DFT results

HSE gives Mo<sub>2</sub>VSe<sub>2</sub>S<sub>4</sub> [P3m1, #156] a theoretical least direct gap of 1.38 eV. r²SCAN+rVV10 predicts that ZrAt<sub>2</sub> [P2<sub>1</sub>/m, #11] has a theoretical least direct gap of 0.39 eV, a theoretical band gap with spin-orbit coupling of 0.23 eV and a theoretical least direct gap with spin-orbit coupling of 0.36 eV. r²SCAN+U gives K4Fe4(PO4)5 [Cc] a theoretical least direct gap of 0.66 eV. HSE predicts that C<sub>16</sub>H<sub>8</sub>Br<sub>2</sub>N<sub>2</sub> [Cc, #9] has a theoretical least direct gap of 2.92 eV and a theoretical band gap with spin-orbit coupling of 2.90 eV. HSE gives C<sub>4</sub>H<sub>6</sub>CuN<sub>8</sub> [P2<sub>1</sub>/c, #14] a theoretical least direct gap of 4.03 eV. r²SCAN+U+rVV10 predicts that CuNaRb<sub>2</sub>Br<sub>5</sub> [Cmc2<sub>1</sub>, #36] has a theoretical least direct gap of 0.30 eV. HSE predicts that Ga<sub>2</sub>Ba<sub>4</sub>NaB<sub>8</sub>O<sub>18</sub>Br<sub>3</sub> [P4<sub>2</sub>nm, #102] has a theoretical least direct gap of 4.83 eV and a theoretical band gap with spin-orbit coupling of 4.81 eV. r²SCAN+rVV10 gives K3La2USe6 [C2/m] a theoretical least direct gap of 0.57 eV and a theoretical band gap with spin-orbit coupling of 0.45 eV. r²SCAN gives ZnMg<sub>2</sub>F<sub>6</sub> [Pnnm, #58] a theoretical least direct gap of 6.21 eV. HSE gives Ba<sub>3</sub>AsP [Cmmm, #65] a theoretical least direct gap of 0.65 eV and a theoretical band gap with spin-orbit coupling of 0.62 eV. r²SCAN+rVV10 gives LuO<sub>2</sub>H<sub>2</sub>Cl [Pnma, #62] a theoretical least direct gap of 5.36 eV. r²SCAN+rVV10 gives C8H4ClN2OTl [P21/c] a theoretical least direct gap of 2.66 eV and a theoretical band gap with spin-orbit coupling of 2.55 eV.